- LuCl(OH)2 bilayer (space group No. 62): r2SCAN+rVV10 (remark: this method failed a lab check: normal stiffness) normal stiffness per unit area 165 GPa/nm
- film of NbTe4(110) on Ni3C(10-14): r2SCAN+rVV10 interfacial work of separation 2.42 J/m^2, minimum interfacial distance 2.56 Å, contact potential V_c -0.398 eV
- Rh(111) on AlF3(01−12) (rhombohedral trifluoride structure): r2SCAN+rVV10 (remark: this method failed a lab check: a work of adhesion's change between two substrates) interfacial work of separation 0.470 J/m^2, work of adhesion (capped at twice the metal surface energy) 0.468 J/m^2, Young contact angle θ_Y 146 degrees
- Mn3Fe3Ga2 in Pmmm: r²SCAN shear modulus G 64 GPa, Young's modulus 162 GPa
- β-Al0.5In0.5GaO3/β-Al0.5In0.25Ga1.25O3 heterojunction, (001) orientation, at the in-plane lattice constant of β-In0.25Ga1.75O3: a dielectric-dependent hybrid + SOC conduction-band offset (β-Al0.5In0.25Ga1.25O3 minus β-Al0.5In0.5GaO3) 0.175 eV, computed bandgap of β-Al0.5In0.5GaO3 4.72 eV, computed bandgap of β-Al0.5In0.25Ga1.25O3 4.98 eV
- film of TbMg(100) on orthorhombic CsPbBr3(010): r2SCAN+rVV10 (remark: this method failed a lab check: work of separation) interfacial work of separation 1.88 J/m^2
- orthorhombic perovskite-structured LaScO3(100)/Rh(001) interface: r2SCAN+rVV10 with HSE06 band edges n-type Schottky barrier 2.64 eV
- film of KO(010) on SnO2(110), coincidence cell 2: r2SCAN+rVV10 interfacial work of separation 0.714 J/m^2, minimum interfacial distance 2.74 Å, dipole-induced potential shift at the interface -3.07 eV
- film of cubic La2O3(110) on KTbS2(10-11): r2SCAN+rVV10 interfacial work of separation 0.751 J/m^2, minimum interfacial distance 2.26 Å, dipole-induced potential shift at the interface -1.67 eV
- USc5C5 in C2/m: r²SCAN formation energy -0.61 eV atom⁻¹
- F-43m CdS(111)A on P-6m2 InSe(0001): r2SCAN+rVV10 with HSE06 band edges valence-band offset (CdS minus InSe) 0.240 eV, conduction-band offset (CdS minus InSe) 1.25 eV
- film of rhombohedral MoS2(0001) on AgScO2(0001): r2SCAN+rVV10 interfacial work of separation 1.02 J/m^2, minimum interfacial distance 2.33 Å, dipole-induced potential shift at the interface 0.723 eV
- film of SrRuO3(100) on hexagonal Si3N4(10-10): r2SCAN+rVV10 minimum interfacial distance 1.42 Å, dipole-induced potential shift at the interface -1.18 eV
- film of LaScO3(001) on KZnF3(110), coincidence cell 2: r2SCAN+rVV10 interfacial work of separation 2.12 J/m^2, minimum interfacial distance 1.94 Å, dipole-induced potential shift at the interface -0.587 eV
- TiN(100)/NdSF(001): r2SCAN+rVV10 with HSE06 band edges (remark: this method failed a lab check: a barrier's change between two metals on one substrate; 4f levels left out) n-type Schottky barrier -0.416 eV, p-type Schottky barrier 2.47 eV
- InNbO4(110) on a NaO(10-10) substrate: r2SCAN+rVV10 with HSE06 band edges valence-band offset (InNbO4 minus NaO) -2.92 eV, conduction-band offset (InNbO4 minus NaO) -2.03 eV
- Ga2AsSb(001) covered by Ta: r2SCAN with HSE06 band edges (remark: this method failed a lab check: a barrier's change between two contacts on one III–V crystal; this method failed a lab check: a barrier's change between two nitrides or other such compounds on Si or Ge) n-type Schottky barrier 0.225 eV, p-type Schottky barrier 0.187 eV
- Fm-3m NbN(100) on Cmc21 BaZnF4(010): r2SCAN+rVV10 (remark: this method failed a lab check: work of separation) interfacial work of separation 0.503 J/m^2
- Im-3m Na(100) on Pna21 BiInO3(110), fit 2: r2SCAN+rVV10 with HSE06 band edges (remark: this method failed a lab check: a barrier's change between two metals on one substrate) n-type Schottky barrier 1.53 eV, p-type Schottky barrier 2.31 eV
- monolayer HfS3 stacked on monolayer PbI2: r2SCAN+rVV10 with HSE06 band edges conduction-band offset (HfS3 minus PbI2) -0.378 eV
- Zr3TiN in C2/m: r²SCAN density ρ 6.04 g/cm3, decomposition energy ΔE_d (compound minus competing phases) 76 meV per atom, crystal binding energy relative to isolated atoms 6.09 eV atom⁻¹, total DOS at the Fermi energy 0.72 per eV per atom
- film of Cu(100) on NiF2(100): r2SCAN+rVV10 (remark: this method failed a lab check: work of separation) interfacial work of separation 0.822 J/m^2
- CaZr deposited on amorphous ZrO2: r²SCAN (remark: a learned potential made the glass) electrode work function (WF) after interface cleavage 2.97 eV, W_sep (unrelaxed) 3.60 J/m^2
- P63/mmc Na3Sb(10-10) on P63mc ZnO(10-10): r2SCAN+rVV10 interfacial work of separation 0.920 J/m^2, minimum interfacial distance 2.30 Å, dipole-induced potential shift at the interface -1.84 eV
- Ti(10-10)/single-layer α-In2Se3 (tetrahedral In down): r2SCAN+rVV10 with HSE06 band edges (remark: the sheet didn't stay whole; this method failed a lab check: a barrier's change between two contacts, against spectra) n-type Schottky barrier 0.406 eV, p-type Schottky barrier 1.13 eV
- Fm-3m VN(100) on Im-3 IrP3(100): r2SCAN+rVV10 with HSE06 band edges (remark: this method failed a lab check: a barrier's change between two metals on one substrate) n-type Schottky barrier 1.16 eV, p-type Schottky barrier -0.461 eV
- film of Cu2ZnGeS4(001) on ZnP2(001): r2SCAN+rVV10 interfacial work of separation 0.994 J/m^2, minimum interfacial distance 2.18 Å, dipole-induced potential shift at the interface -0.00211 eV
- Fm-3m Ag(110) on P-3m1 Li2CeP2(0001): r2SCAN+rVV10 (remark: this method failed a lab check: work of separation) interfacial work of separation 1.05 J/m^2
- Fm-3m Cu(110) on P63/mmc GaS(0001): r2SCAN+rVV10 minimum interfacial distance 2.32 Å, dipole-induced potential shift at the interface 0.373 eV
- film of Na(100) on MgAu(100): r2SCAN+rVV10 interfacial work of separation 1.61 J/m^2, minimum interfacial distance 2.95 Å, contact potential V_c -2.19 eV
- film of K(100) on Rh2O3(100): r2SCAN+rVV10 minimum interfacial distance 2.42 Å, dipole-induced potential shift at the interface -2.42 eV
- P63/mmc Be(10-10) on F-43m ZnS(110): r2SCAN+rVV10 with HSE06 band edges (remark: this method failed a lab check: a barrier's change between two metals on one substrate) n-type Schottky barrier 1.31 eV, p-type Schottky barrier 2.10 eV